Simulation summary

crystal & symmetry & case & method & remark & γ$_{surf}$ [J/m^2] \\
\hline
VMn$_2$As & No. 225 & (110) face, t$_{film}$ = 4.0 Å & DFT-PBEsol & doubtful & 2.06 \\
Pb2HgS3 & C2/m & (100) surface, 12.0 Å film & SCAN+rVV10 & doubtful: it includes the strain energy of another functional's geometry & 0.42 \\
Pt$_3$Au & No. 47 & (110) face, t$_{film}$ = 9.1 Å & DFT-PBEsol & - & 1.61 \\
MgAg$_2$TeSe$_4$ & No. 74 & (110) face, t$_{film}$ = 8.3 Å & DFT-PBEsol & - & 0.33 \\
SrPb2Te3 & P-3m1 & (11-20) surface, 6.9 Å film & hybrid DFT (HSE06) & - & 0.51 \\
Cd$_3$Zn$_2$S$_2$Se$_3$ & No. 160 & (11-20) face, t$_{film}$ = 4.1 Å & DFT (r2SCAN) & - & 0.30 \\
W$_2$RuPt & No. 139 & (100) face, t$_{film}$ = 3.9 Å & DFT (LDA) & doubtful: it includes the strain energy of another functional's geometry & 3.59 \\
LaNi2Zn5 & Immm & (010) surface, 10.8 Å film & DFT (r2SCAN) & - & 1.25 \\